DFT results

r2SCAN on r2SCAN+rVV10 geometries gives a surface N atom (bonded to Al, and to C of the adsorbate; 0.2 Å below the adsorbate-free surface's top heavy atom) beside reacted CF2 (split into C (on Al and N) and 2 × F (on Al)) on AlN(0001), with three F for every four top Al atoms (coverage 1.00 per nm²) (remark: the slab has an unscreened polarization field; other products may be lower) a ground-state partial charge on N from Bader analysis of -1.50 e and a Bader charge on core-ionised N, counting the hole's positive charge of -1.23 e.
r2SCAN on r2SCAN+rVV10 geometries predicts that an N atom (bonded to N, and to Hf of the surface) of intact adsorbed N2 on pristine (001) facet of m-HfO<sub>2</sub> (surface coverage 0.95 nm⁻²) (remark: the surface is metastable, as it has a lower form) has a ground-state partial charge on N from Bader analysis of -0.37 e.
r2SCAN gives B-site Mg paired with a B monovacancy in h-boron nitride in P6<sub>3</sub>/mmc (at the measured lattice, charge -2, atom: N with 1 B at 1.46 Å, 1 N at 1.52 Å and 1 Mg at 1.95 Å, 1.0 Å from the defect) a ground-state q<sub>Bader</sub>(N) of -1.33 e and a change in N Bader charge relative to the perfect crystal of 0.89 e.
r2SCAN predicts that interstitial N in Os in P63/mmc (most stable site, N next to 4 Os) has a q<sub>Bader</sub>(N) of -1.01 e and a QTAIM atomic basin volume of N of 7.0 Å3.
r2SCAN on r2SCAN+rVV10 geometries predicts that a surface N atom (bonded to 3 Ti, and to W of the adsorbate; 0.3 Å above the adsorbate-free surface's top heavy atom) beside the adsorbed product of the step N-H* + WF6 → N-WF5* + HF on (111) surface of TiN with a full NH overlayer where the next nitrogen layer would lie (surface coverage 1.08 nm⁻²) (remark: an idealized termination; the product may have lower forms) has a ground-state partial charge on N from Bader analysis of -1.48 e and a Bader charge on core-ionised N, counting the hole's positive charge of -1.29 e.
r2SCAN on r2SCAN+rVV10 geometries gives a surface N atom (bonded to 3 H and Ga; donating an H bond to N, donating an H bond to O; 0.1 Å above the adsorbate-free surface's top heavy atom) beside reacted acetic acid (split into C2H3O2 (with no bond to the surface) and H (on N)) on GaN(10-10) slab with each top Ga terminated by a single NH<sub>2</sub> and each top N by a single H (surface coverage 1.01 nm⁻²) (remark: other products may be lower) a ground-state partial charge on N from Bader analysis of -1.38 e and a Bader charge on core-ionised N, counting the hole's positive charge of -1.32 e.
r2SCAN on r2SCAN+rVV10 geometries predicts that an N atom (in a molecule with no bond to the surface; bonded to 2 H and Si; accepting an H bond from O, donating an H bond to O) of intact adsorbed SiMe3(NH2) on (101) surface of α-cristobalite SiO<sub>2</sub> with a single-silanol density of 4.9 nm⁻² (surface coverage 0.61 nm⁻²) has a ground-state partial charge on N from Bader analysis of -1.58 e, a Bader charge on core-ionised N, counting the hole's positive charge of -1.37 e and an adsorbate Bader electron gain in the core-hole state (overstates charge transfer) of 0.13.
r2SCAN gives a single N atom inserted into amorphous W<sub>4</sub>N (in one cell, at the highest saddle of the easiest endless path, with nearby atoms W 1.97, W 1.98, W 2.11, W 2.12 Å away) (remark: a learned potential made the glass) a partial charge on nitrogen from Bader analysis of -1.44 e, an approximate partial volume of N of 8.1 Å3 and a largest shift in a host atom's position (one tungsten atom) of 0.52 Å.
r2SCAN on r2SCAN+rVV10 geometries predicts that an N atom (bonded to N and C) of intact adsorbed benzotriazole on surface-hydroxylated m-ZrO<sub>2</sub>(-111) (4.5 OH_br/nm²) (surface coverage 0.75 nm⁻²) (remark: at best metastable, as a reacted form is lower; a bond of the surface opens) has a ground-state partial charge on N from Bader analysis of -0.61 e, a Bader charge on core-ionised N, counting the hole's positive charge of -0.73 e and an adsorbate Bader electron gain in the core-hole state (overstates charge transfer) of 0.14.
r2SCAN predicts that interstitial N diffusion in pentatitanium trisilicide (Ti<sub>5</sub>Si<sub>3</sub>) in P6<sub>3</sub>/mcm (N at the maximum of the energy profile for [001] diffusion, neighboring 3 Ti) has a q<sub>Bader</sub>(N) of -1.56 e and a QTAIM atomic basin volume of N of 13.6 Å3.
r2SCAN on r2SCAN+rVV10 geometries predicts that an N atom (bonded to H, C and Si) of intact adsorbed SiH2(NHtBu)2 on clean (100) surface of silicon with p(2×2) ordering of buckled dimers (surface coverage 0.42 nm⁻²) (remark: at best metastable, as a reacted form is lower) has a ground-state partial charge on N from Bader analysis of -1.63 e, a Bader charge on core-ionised N, counting the hole's positive charge of -1.42 e and an adsorbate Bader electron gain in the core-hole state (overstates charge transfer) of 0.23.
r2SCAN on r2SCAN+rVV10 geometries gives an N atom (bonded to C and W, and to Mo of the surface; one of 2 alike) of intact adsorbed W(NtBu)2(NMe2)2 on clean Mo(110) surface (surface coverage 0.65 nm⁻²) (remark: partly dissociated, with a bond stretched by over 18%; at best metastable, as a reacted form is lower) a ground-state partial charge on N from Bader analysis of -1.22 e, a Bader charge on core-ionised N, counting the hole's positive charge of -1.19 e and an adsorbate Bader electron gain in the core-hole state (overstates charge transfer) of 0.83.
r2SCAN predicts that substitutional N paired with substitutional Si in germanium-I (at the measured lattice, charge +1, atom: N with 1 Si at 1.91 Å and 3 Ge at 2.18 Å, part of the defect) has a ground-state q<sub>Bader</sub>(N) of -1.56 e.
r2SCAN on r2SCAN+rVV10 geometries gives an N atom (bonded to 2 C and Sb) of intact adsorbed Sb(NMe2)3 on clean Cu(111) surface (surface coverage 1.14 nm⁻²) a ground-state partial charge on N from Bader analysis of -1.30 e, a Bader charge on core-ionised N, counting the hole's positive charge of -1.19 e and an adsorbate Bader electron gain in the core-hole state (overstates charge transfer) of 0.74.
r2SCAN on r2SCAN+rVV10 geometries predicts that a surface N atom (bonded to 5 Ta, and to In of the adsorbate; 0.6 Å below the adsorbate-free surface's top heavy atom) beside intact adsorbed InMe3 on clean c-TaN(100) with a distorted structure (surface coverage 0.65 nm⁻²) (remark: the thin slab distorts; the surface is metastable, as it has a lower form; at best metastable, as a reacted form is lower) has a ground-state partial charge on N from Bader analysis of -1.77 e and a Bader charge on core-ionised N, counting the hole's positive charge of -1.47 e.
r2SCAN on r2SCAN+rVV10 geometries gives an N atom (in C6H18N3Ti; bonded to 2 C and Ti; one of 2 alike) of the adsorbed product of the step O-H* + Ti(NMe2)4 → O-Ti(NMe2)3* + HNMe2 on OH-covered β-Ga<sub>2</sub>O<sub>3</sub>(010) (terminal hydroxyl density 5.8 nm⁻², bridging hydroxyl density 5.8 nm⁻²) (surface coverage 0.73 nm⁻²) (remark: the product may have lower forms) a ground-state partial charge on N from Bader analysis of -1.21 e, a Bader charge on core-ionised N, counting the hole's positive charge of -1.17 e, an adsorbate Bader electron gain in the core-hole state (overstates charge transfer) of 0.21 and an initial-state N 1s CLS range over like atoms (max − min) of 0.14 eV.